Compound, Space group, Case, Functional, Result
Al2InP2As, #186, -, PBEsol+D3, theoretical largest eigenvalue gap in the neighborhood of the Fermi level 0.804 eV; theoretical HOMO-LUMO energy gap ΔE_HL 0.804 eV
V2ZrCaO8, #119, "(100) surface plane, film thickness 10.5 Å", GGA-PBEsol, surface energy γ 0.48 J/m²
Zn2KRbP2, #164, "(11-20) surface plane, film thickness 6.1 Å", HSE12, "theoretical direct gap E_g,dir 2.081 eV"
GaInTe3, #14, "(010) surface plane, film thickness 8.1 Å", r²SCAN, electron affinity (EA) 4.28 eV